We ran r2SCAN on the (100) surface plane of Fe$_{2}$Ir (space group C2/m) (d$_{slab}$ = 16.7 Å) and found that its avg. NN distance r$_{NN}$ is 2.503 angstrom, its extent of the slab's atomic coordinates along the surface normal is 16.09 angstrom and its minimum distance between any two atoms is 2.412 angstrom.

We ran r2SCAN on the (100) surface plane of Hf$_{2}$NiZnN (space group P4/nmm) (d$_{slab}$ = 13.6 Å) and found that its avg. NN distance r$_{NN}$ is 2.306 angstrom, its extent of the slab's atomic coordinates along the surface normal is 12.84 angstrom and its minimum distance between any two atoms is 2.041 angstrom.

We ran PBEsol on Pb$_{2}$UCoO$_{6}$ (space group Fm$\bar{3}$m) (remark: doubtful) and found that its avg. NN distance r$_{NN}$ is 2.177 angstrom, its a-axis length is 8.146 angstrom and its mean Pb–neighbor distance (12 nearest neighbors) is 2.880 angstrom.

We ran PBEsol on a (100) film of InP (about 14 Å thick, with N for the outermost P) and found that its avg. NN distance r$_{NN}$ is 2.377 angstrom, its geometric thickness (center to center of the outermost atoms) is 10.22 angstrom and its nearest-neighbor distance between a substituted site and the rest of the film is 2.060 angstrom.

We ran r2SCAN on the (100) surface plane of MgIrGe (space group P4/nmm) (d$_{slab}$ = 8.2 Å) and found that its avg. NN distance r$_{NN}$ is 2.527 angstrom, its extent of the slab's atomic coordinates along the surface normal is 6.876 angstrom and its minimum distance between any two atoms is 2.401 angstrom.

We ran HSE06 on the (100) surface of Ga2BN2P (space group Imm2) (9.6 Å film) and found that its avg. NN distance r$_{NN}$ is 1.740 angstrom, its extent of the slab's atomic coordinates along the surface normal is 8.791 angstrom and its minimum distance between any two atoms is 1.438 angstrom.

When a (100) surface slab of CaCo$_{4}$As$_{2}$ (~14 Å thick, indexed on the ordered crystal's axes, outermost As replaced by Bi) is calculated with PBEsol, the avg. NN distance r$_{NN}$ is 2.417 angstrom, the geometric thickness (center to center of the outermost atoms) is 15.80 angstrom and the nearest-neighbor distance between a substituted site and the rest of the film is 2.532 angstrom.

We ran r2SCAN on the (001) surface plane of V$_{2}$MnPd$_{8}$ (space group C2/m) (d$_{slab}$ = 11.7 Å) and found that its avg. NN distance r$_{NN}$ is 2.639 angstrom, its extent of the slab's atomic coordinates along the surface normal is 11.19 angstrom and its minimum distance between any two atoms is 2.534 angstrom.